Calculated properties

r2SCAN+rVV10 predicts that a coherent periodic TiO₂/HfO₂ multilayer in the anatase structure with (100)-oriented layers (2 and 1 cation planes in turn, stress-free, space group Imma, the ideal anatase cell's axes) (remark: this method missed its lab check; functionals give different space groups) has a soft-mode frequency along a of 156 cm-1, a soft-mode frequency along b of 57 cm-1, a soft-mode frequency along c of 295 cm-1, a soft-mode share of the ionic permittivity along a of 0.15, a soft-mode share of the ionic permittivity along b of 0.25 and a soft-mode share of the ionic permittivity along c of 0.71.

GGA-PBEsol predicts that perovskite CaTiO₃:La,Na (1 La_Ca + 1 Na_Ca per 8 f.u.) (cell relaxed to zero stress, most favorable configuration found, in space group Pm, pseudocubic coordinate system with a ≤ b ≤ c) (remark: the same calculation in r2SCAN+rVV10 missed its lab check; the perovskite cell's tilts and polarity may come from its cation order; the cell is polar, so this may be a frozen ferroelectric's response) has a soft-mode frequency along a of 64 cm-1, a soft-mode frequency along b of 99 cm-1, a soft-mode frequency along c of 191 cm-1, a soft-mode share of the ionic permittivity along a of 0.77, a soft-mode share of the ionic permittivity along b of 0.59 and a soft-mode share of the ionic permittivity along c of 0.11.

GGA-PBEsol gives a rocksalt-structured MgO/ZnO superlattice with (110) interfaces (3 and 1 cation planes in turn, stress-free, space group Pmmm, pseudocubic axes a ≤ b) (remark: the same calculation in r2SCAN+rVV10 missed its lab check) a soft-mode frequency along a of 146 cm-1, a soft-mode frequency along b of 146 cm-1, a soft-mode frequency along c of 201 cm-1, a soft-mode share of the ionic permittivity along a of 0.13, a soft-mode share of the ionic permittivity along b of 0.13 and a soft-mode share of the ionic permittivity along c of 0.13.

DFT-LDA predicts that an anatase cell of 16 TiO₂ units with lutetium replacing 1 of the titanium atoms and 1 H in the interstices (lowest-energy config. found, stress = 0, SG Pm, ideal anatase axes a ≤ b) (remark: the same calculation in r2SCAN+rVV10 missed its lab check) has a soft-mode frequency along a of 52 cm-1, a soft-mode frequency along b of 245 cm-1, a soft-mode frequency along c of 319 cm-1, a soft-mode share of the ionic permittivity along a of 0.11, a soft-mode share of the ionic permittivity along b of 0.45 and a soft-mode share of the ionic permittivity along c of 0.12.

DFT-LDA predicts that a periodic (001) heterostructure of alternating SrTiO₃ and SrHfO₃ perovskite layers (3/1 cation-layer sequence, fully relaxed, Pc symmetry, pseudocubic axes ordered a ≤ b) (remark: the same calculation in r2SCAN+rVV10 missed its lab check; functionals disagree on how polar it is; the cell is polar, so this may be a frozen ferroelectric's response; omits the quantum motion that keeps real SrTiO3 non-polar) has a soft-mode frequency along a of 51 cm-1, a soft-mode frequency along b of 51 cm-1, a soft-mode frequency along c of 146 cm-1, a soft-mode share of the ionic permittivity along a of 0.17, a soft-mode share of the ionic permittivity along b of 0.17 and a soft-mode share of the ionic permittivity along c of 0.34.

r2SCAN+rVV10 predicts that B1 MgO with 1 substitutional Zn on the Mg sublattice per 16-formula-unit supercell (all stresses zero, Im-3m, pseudo-cubic a ≤ b ≤ c) (remark: this method missed its lab check) has a soft-mode frequency along a of 398 cm-1, a soft-mode frequency along b of 398 cm-1, a soft-mode frequency along c of 398 cm-1, a soft-mode share of the ionic permittivity along a of 0.20, a soft-mode share of the ionic permittivity along b of 0.20 and a soft-mode share of the ionic permittivity along c of 0.20.

DFT-LDA predicts that perovskite SrTiO₃ with 2 substitutional Na_Sr and 1 V_O in 8 formula units (cell relaxed to zero stress, most favorable configuration found, in space group Pm, pseudocubic coordinate system with a ≤ b ≤ c) (remark: the same calculation in r2SCAN+rVV10 missed its lab check; the cell is polar, so this may be a frozen ferroelectric's response; its symmetry isn't settled; omits the quantum motion that keeps real SrTiO3 non-polar) has a soft-mode frequency along a of 55 cm-1, a soft-mode frequency along b of 65 cm-1, a soft-mode frequency along c of -5 cm-1, a soft-mode share of the ionic permittivity along a of 0.12, a soft-mode share of the ionic permittivity along b of 0.11 and a soft-mode share of the ionic permittivity along c of 1.

r2SCAN+rVV10 gives perovskite BaZrO₃:Sc,Nb (1 Sc_Zr + 1 Nb_Zr per 8 f.u.) (stress-free C2/m structure, most stable ordering found, pseudocubic frame with a ≤ b ≤ c) (remark: this method missed its lab check; its symmetry isn't settled) a soft-mode frequency along a of 99 cm-1, a soft-mode frequency along b of 99 cm-1, a soft-mode frequency along c of 115 cm-1, a soft-mode share of the ionic permittivity along a of 0.26, a soft-mode share of the ionic permittivity along b of 0.26 and a soft-mode share of the ionic permittivity along c of 0.47.